Calculated properties

Q: What does rev-vdW-DF2 give for Cl2(ads) on clean Ti(0001) (coverage 0.84 per nm², reacted: split into 2 × Cl (on Ti), 1 Cl-Cl bond opened) (remark: the same calculation in r2SCAN+rVV10 missed its lab check; the program warned about an electronic state)?
A: The reactive adsorption energy relative to the gas-phase molecule (negative = exothermic) is -7.47 eV.

Task: estimate the transition-state theory on optB88-vdW//r²SCAN+rVV10 result for the reaction AcOH → OAc* + H* (by O-H scission, with the H going to the surface's N; AcOH = acetic acid) on bare TiN(100) (1.16 nm² cell, gas at 10 Pa) (remark: r2SCAN+rVV10 missed its lab check on sticking probabilities; its electronic state is in doubt; the saddle may be that of another motion).
Answer: log10 of the reverse rate constant in s⁻¹ at 250 °C 8.4 and log10(forward TOF / s⁻¹) at 250 °C, without the back reaction 4.5

Task: estimate the ωB97M-V//ωB97X-D3(BJ) result for dissociative ionization of gaseous RhCl4 into RhCl3 + Cl⁺ + 2 e⁻ by electron impact (remark: not checked against measurements; a ground state's spin is unsure).
Answer: E_th (thermochemical, 0 K) 14.75 eV

Q: What does HSE06 on r²SCAN+rVV10 geometries give for perovskite SrTiO3 with 1 Sc for Ti and 1 Ta for Ti in 8 formula units (lowest arrangement found, stress-free, space group P1) (remark: not checked against measurements; functionals give different space groups)?
A: The calculated E_g is 3.4 eV.

Q: What does RPBE//rev-vdW-DF2 give for cyclo[CH2CH2CH2CH2CH2CH2CHCH]_ads → cyclo[CH2CH2CH2CHCH2CH2CHCH]_ads + H_ads at the rhodium (111) surface (remark: not checked against measurements)?
A: The reaction energy with each species adsorbed separately is 1.04 eV.

Task: estimate the r²SCAN+rVV10 result for initially bare Al(111), after adsorbing 3.6 Cl per nm² (0.83 nm² cell) (remark: a rebuilt layer, which a real surface needn't reach; from a provisional projection).
Answer: initial (pre-modification) average ICOHP of the surviving Al–Al back bonds of a lifted surface Al that gains 3 Cl from the added atoms -2.21 eV and post-modification mean ICOHP of intact back-bonds to Al, for lifted surface Al bonded to 3 added Cl -2.63 eV

Q: What does LAK on r²SCAN geometries give for an O atom (bonded to 4 In; 3.13 Å from the defect) at an O vacancy holding two H (charge +2; as one H on metal and a hydroxyl; the missing O was bonded to 4 In; nearest metals In at 2.1 Å, In at 2.2 Å, In at 2.3 Å, In at 2.6 Å and In at 3.6 Å) in a-In-Ga-O (cation ratio In:Ga = 2:1) (remark: such values missed their lab check; a learned potential made the glass)?
A: The ¹⁷O NMR quadrupolar coupling parameter C_Q is 2.34 MHz.

Task: estimate the harmonic transition-state theory on optB88-vdW//rev-vdW-DF2 result for the surface reaction SiH2CH3(a) → CH3(a) + SiH2(a) on Si-terminated MnP-structured RhSi(011) (axes b < a < c) (remark: the same calculation in rev-vdW-DF2 missed its lab check on barriers).
Answer: lg(k_fwd/s⁻¹) at 200 °C 4.3, lg(k_fwd/s⁻¹) at 300 °C 5.8, lg(k_fwd/s⁻¹) at 400 °C 6.8 and log10(k_rev/s⁻¹) at 300 °C, per site at unit coverages 3.9

Q: What does ωB97M-V//ωB97X-D3(BJ) give for the gas-phase dissociative ionization e⁻ + AlMe(CF3) → Al(CF3)⁺ + CH3 + 2 e⁻ (remark: not checked against measurements)?
A: The E_th (thermochemical, 0 K) is 10.33 eV.

Task: estimate the PBEsol + Kubo-Greenwood result for randomly placed Al vacancies in Al8Mo3 intermetallic (space group C2/m) (6.1 defects per 100 lattice sites, i.e. 8% of the Al sublattice, static lattice, directionally averaged) (remark: not checked against measurements; unreliable and perhaps mostly an artifact, as the method gives even the perfect crystal a sizable resistivity; the host has few or slow carriers, so it may be off severalfold).
Answer: ρ_res 812 micro-ohm cm and residual resistivity per unit defect concentration 130 μΩ cm per % of sites

Q: What does r²SCAN+rVV10 give for polar orthorhombic (Pca21) Hf0.5Zr0.5O2 with Ti on 6.25% of the cation sites ((111) film, -1% biaxial strain, Hf15Zr15Ti2O64 SQS cell, single domain, axis 1 = long axis, axis 3 ∥ P (fluorite reference)) (remark: not checked against measurements)?
A: The piezoelectric stress coefficient e33 is -1.79 C/m², the piezoelectric stress coefficient e31 is -1.82 C/m², the piezoelectric stress coefficient e32 is -1.90 C/m², the piezoelectric stress coefficient e15 is -0.31 C/m² and the piezoelectric stress coefficient e24 is 0.74 C/m².

Task: estimate the transition-state theory on HSE06-D3(BJ)//r²SCAN+rVV10 with a ωB97M-V cluster correction result for the etch step (*O)2SiF2 + MeOH(g) → (*O)SiF2(OCH3) + *OH (MeOH breaking the Si-O back bond; once the site has reacted with 1 HF) on hydroxylated (101) face of α-cristobalite (SiO2) bearing 4.9 Q³ silanols per nm² (supercell cross-section 1.63 nm²) (remark: r2SCAN+rVV10 missed its lab check on barriers; a higher saddle may lie on the way).
Answer: log₁₀ of the barrier-crossing rate (s⁻¹ per free site) from the gas phase at 250 °C and 1 Torr -4.3, log₁₀ of the barrier-crossing rate (s⁻¹ per free site) from the gas phase at 600 °C and 1 Torr -2.1, common logarithm of the rate coefficient in s⁻¹ for crossing the barrier from the adsorbed state at 25 °C -9.4, common logarithm of the rate coefficient in s⁻¹ for crossing the barrier from the adsorbed state at 250 °C -0.5 and common logarithm of the rate coefficient in s⁻¹ for crossing the barrier from the adsorbed state at 600 °C 4.3

Task: estimate the PBE0-D3(BJ) result for the gas-phase reaction WEt5 → WEt4 + Et.
Answer: ΔH_diss(298 K) of the bond 148.7 kJ mol⁻¹ and molar reaction entropy Δ_rS_m at 298 K and 1 bar 207 J/(mol K)

Q: What does HISS give for an interstitial N2 molecule in a-GaZnO with Ga:Zn = 1:5 (E_F = E_CBM, with respect to N2(g), site bordering a void, geometry at charge 0: N2 molecule, one N with d(N–Zn) = 2.43 Å, the other without metal bonds) (remark: a learned potential made the glass; not checked against measurements; without dispersion; one site in one model)?
A: The defect formation energy E^f[X^q] for q = 0 is 1.28 eV.

Task: estimate the RPBE//r²SCAN+rVV10 result for the ligand transfer F* + AlCl(CH3)2 → CH3* + AlFCl(CH3), which hands CH3 to a top Hf atom (originally bonded to 5 F and 3 O; already with 1 CH3 in place of as many F) on HfO2(-111) (monoclinic, fluorinated surface, 18.3 F/nm²) (1.31 nm^2 surface supercell) (remark: r2SCAN+rVV10 missed its lab check on barriers; a higher saddle may lie on the way; a lower path may exist; a surface atom is also pulled from its site; the barrier may be largely the molecule's release from another site; the product has a lower form; the starting surface has a lower form; the surface is metastable, as it has a lower form; this method's largest rise lies between other states).
Answer: overall barrier height with desorption, max(E_j − E_i) for state j after state i 0.77 eV

Task: estimate the rev-vdW-DF2 result for Ir(CO)2(ads) on Ir(111) (remark: this method missed its lab check).
Answer: E_f (vs. Ir(s), CH4(g), H2O(g), H2(g)) 2.91 eV

Q: What does harmonic transition-state theory on rev-vdW-DF2 give for the reaction TaCp(CO)* → Ta(CO)* + (Cp)* on Al-terminated Al3Ta(110) (remark: this method missed its lab check on barriers; only an estimate, as no saddle converged)?
A: The lg(k_fwd/s⁻¹) at 200 °C is -14.4, the lg(k_fwd/s⁻¹) at 300 °C is -9.5, the lg(k_fwd/s⁻¹) at 400 °C is -6.1 and the log10(k_rev/s⁻¹) at 300 °C, per site at unit coverages is 6.9.

Q: What does PBE0-D3(BJ) give for the gas-phase reaction La(tBu)Cl2 → LaCl2 + tBu?
A: The reactant La-C distance to the leaving group is 2.388 Å, the Σ(Wiberg-Mayer bond orders) to the leaving ligand is 0.80, the relaxed force constant (1/compliance constant) of the scissile bond is 148 N/m, the net charge on the dissociating ligand in the undissociated reactant from Bader analysis is -0.48 e and the unrelaxed electronic dissociation energy is 269 kJ mol⁻¹.

Q: What does r²SCAN with semicore states give for an O atom (bonded to 1 In, 1 Ga and 1 Zn at 1.80 to 2.11 Å) in InGaZnO4 in a low-density amorphous state at 5.24 g/cm³ (defect-free, melt-quenched sample 4) (remark: such values missed their lab check; a learned potential made the glass)?
A: The ¹⁷O NMR quadrupolar coupling parameter C_Q is 4.72 MHz.

Q: What does r²SCAN+rVV10//rev-vdW-DF2 give for the decomposition of (CH3)3CN* into CH3C(CH2)(CH3)N* and H* over the Mo/Si-terminated (110) facet of MoSi2 in its tetragonal phase (remark: not checked against measurements)?
A: The reaction energy with each species adsorbed separately is 0.62 eV.

Task: estimate the HSE06-D3(BJ)//r²SCAN+rVV10 result for the reaction H* + H* → H2(g) (recombinative desorption) at neighbouring atoms of two dimers in one row (Si-H and Si-H) on otherwise bare Si(001)-2×1 with one P atom paired with the first atom in its dimer (periodic surface cell, 2.36 nm²) (remark: r2SCAN+rVV10 missed its lab check on barriers; a bare dimer is flat rather than buckled in some state; its electronic state is in doubt).
Answer: barrier height 2.23 eV and reverse barrier from the adsorbed products 0.14 eV

Task: estimate the r²SCAN+rVV10 result for Ag 6-mer on Si(111) with a complete CH3 termination of one CH3 on every top Si atom (lowest-energy non-flat-lying structure) (remark: may include a change of the surface itself).
Answer: closest Ag···Ag contact within the cluster 2.66 Å, d_min to surface H 2.52 Å, Bader charge transfer from the cluster to the support (positive when the cluster loses electrons) 0.06 e, net spin magnetization of the cluster by Hirshfeld partitioning 0.0 μ_B and E_adh, frozen free-cluster reference (positive = bound) 1.01 eV

Task: estimate the HSE06 on r²SCAN geometries result for an H atom (neighbours Zn at 1.61 Å (which has 3 O), In at 1.82 Å (4 O); nearest O at 2.25 and 2.49 Å) at interstitial H (charge -1; as H on metal; nearest metals Zn at 1.6 Å, In at 1.8 Å, In at 3.0 Å, Ga at 3.2 Å and In at 3.2 Å) in amorphous mixed oxide of indium, gallium and zinc in the atomic proportions 4:1:1 (remark: such values missed their lab check, which had only other elements; a learned potential made the glass; usually not the lowest form at this charge).
Answer: nuclear quadrupole coupling constant C_Q of ²H 0.063 MHz and asymmetry parameter η of the electric field gradient tensor 0.61

Q: What does r²SCAN+rVV10 give for VCp2 adsorbed on bare Cu(111) (adsorbed as the whole molecule, 1.14 per square nanometre)?
A: The E_def,surf is 0.02 eV, the distortion energy of the adsorbate, E_dist,ads is 0.01 eV, the interaction energy of the strained adsorbate and surface in the distortion/interaction analysis is -0.83 eV and the nonlocal correlation contribution to the adsorption energy (dispersion) is -0.53 eV.

Task: estimate the DD-r²SCAN result for the O–vacancy complex (O_C–V_Si) in 4H-SiC (space group P63mc) (lowest-energy configuration for each charge state) (remark: not checked against measurements).
Answer: minimum eigenvalue of the elastic dipole tensor P(q = +1), electron chemical potential at the VBM (positive for a defect that expands the host) -5.0 eV, intermediate principal value of the elastic dipole tensor (positive = expansive) for charge state +1, Fermi level at the VBM -1.6 eV and maximum eigenvalue of the elastic dipole tensor P_ij for q = +1 and E_F = E_VBM (positive = expansive) 8.7 eV

Task: estimate the transition-state theory on r²SCAN+rVV10 result for the reaction [C5H7O2]* + HfCl4 → Cl* + [C5H7O2]HfCl3* at a full inhibitor layer of acetylacetone (enol) (bound by Hacac → C5H7O2* + ½ H2; 2.7 per nm²), less one molecule per cell, on pristine Co(0001) (10 Pa gas pressure, 1.47 nm² cell) (remark: not checked against measurements; a higher saddle may lie on the way; from a constrained structure, not a true saddle; the product can fall back, so it assumes a further step that takes 1 s; with estimated vibrations).
Answer: log10 of the site-normalized net reaction rate in s⁻¹ at 150 °C, with competing channels neglected -1.5, log10 of the site-normalized net reaction rate in s⁻¹ at 250 °C, with competing channels neglected -1.0 and log10 of the site-normalized net reaction rate in s⁻¹ at 350 °C, with competing channels neglected -0.6

Task: estimate the r²SCAN result for Cu at the coincidence interface of Ir(111) with Ti-terminated TiN(111) (one solute atom per 1.02 nm², matched at 16:13 surface cells, rotated by 13.9°, TiN strained by 0.8% and 0.8%) (remark: not checked against measurements; an idealized interface, with no sites tried inside the TiN; the conductor would break within itself first).
Answer: ΔE_seg^s, bulk Ir substitutional site → Ir fracture surface (negative if segregation is favored) -0.45 eV

Task: estimate the r²SCAN result for Cu migration by the vacancy mechanism in CoSi2 (space group Fm-3m) (on Co's site, paired with a vacancy of Co).
Answer: q_Bader(Cu) at the transition state -0.77 e, magnetic moment of Cu at the transition state 0.0 μ_B, relaxation volume at the saddle point 5.7 Å^3 and shortest Cu–Si separation in the transition-state geometry 2.36 Å

Task: estimate the PBE0-D3(BJ)//ωB97X-D3(BJ) result for the gas-phase DEA pathway of AlH3(NH3) with AlH3⁻ as the ionic fragment and NH3 as the neutral fragment (remark: not checked against measurements).
Answer: E_th (thermochemical, 0 K) 0.67 eV

Q: What does B3LYP-D4/C-PCM give for the second intermediate in the aqueous cleavage of the Si-H bond of Si(SiH3)(PH2)(OH)-H (a cluster model of silicon with phosphorus) by F⁻ (3 further explicit waters, etchant at 1 mol/L, associative path; at this point: with the bond broken and a new group on the center)?
A: The d(Si–H) for the bond to the leaving group is 4.301 Å, the interatomic distance between Si and F in the new bond is 1.641 Å and the angle between the newly formed bond and the leaving-group bond is 63 °.

Q: What does r²SCAN give for Ru substituting for Al at the Σ3 (112)[1-10] symmetric tilt grain boundary in CsCl-type NiAl (segregant areal density 4.98 nm^-2) (remark: a lower, rearranged form isn't counted; the solute changed the boundary's structure)?
A: The nearest-neighbour Ru–Al spacing (minimum) is 2.45 Å, the nearest-neighbour Ru–Ni spacing (minimum) is 2.47 Å, the Bader charge on the ruthenium solute is -1.65 e and the dilation normal to the GB plane relative to the clean GB is -0.01 Å.

Task: estimate the r²SCAN result for substitutional In on the Ti site in tetragonal PbTiO3 (remark: this charge state isn't settled).
Answer: d_min(In–O), q = +1 2.07 Å and Δr(In) from the lattice site, q = +1 0.08 Å